The band of the antisymmetric Ga-C stretch of CH3 bonded to Ga (one mode per cell) at the reacting site after the step O-SiMe3* + GaMe3 → O-GaMe2* + SiMe4 (earlier: SiMe3(NMe2) binds at O-H and loses NMe2 as HNMe2) on (101)-oriented alpha-cristobalite SiO2 with 4.9 Q3 Si-OH surface sites per nm² (A_cell = 1.6 nm²) was studied in r²SCAN+rVV10 (remark: not checked against measurements; the product may have lower forms), where its absolute IR intensity A per cell (E-field perpendicular to the surface) equals 1.1 km/mol. The band of the symmetric Zn-O stretch of OH bonded to two Zn (one mode per cell) at the reacting site after the step O-H* + O-AlCl2* → (O)2AlCl* + HCl (earlier: AlCl3 monomer binds at O-H and loses Cl as HCl) on a-InGaZnO4 (6.9 OH/nm²) (A_cell = 1.2 nm²) was studied in DFT (PBEsol) (remark: not checked against measurements; one small patch, and a learned potential made the glass; other bonds also changed, which the equation doesn't show; the product may have lower forms; less sure, as it couples to atoms that were held), where its absolute IR intensity A per cell (E-field perpendicular to the surface) equals 0.4 km/mol. The band of the N-C stretch of CH2 bonded to C and N (mixed with the rock of CH3 bonded to C; C-C stretch of CH3 bonded to C; one mode per cell) at the reacting site after the step N-Hf(NH2)(NEtMe)2* + NH3 → N-Hf(NH2)2(NEtMe)* + HNEtMe (earlier: Hf(NEtMe)4 binds at N-H and loses NEtMe as HNEtMe, then NH3 replaces the grafted group's NEtMe with NH2, releasing HNEtMe) on β-Si3N4(0001) with 6.0 NH2 and 6.0 NH per nm² (1.5 nm² cell) was studied in DFT (PBEsol) (remark: not checked against measurements; the product may have lower forms), where its absolute IR intensity A per cell (E-field perpendicular to the surface) equals 1.0 km/mol. The band of the bend of OH bonded to two Hf (the lower in wavenumber of 2 such; one mode per cell) at the reacting site before the step O-H* + GaEt3 → O-GaEt2* + C2H6 on hydroxylated m-HfO2(-111) with 2.3 terminal and 2.3 bridging OH groups per nm² (A_cell = 1.3 nm²) was studied in DFT (PBEsol) (remark: not checked against measurements), where its absolute IR intensity A per cell (E-field perpendicular to the surface) equals 25 km/mol.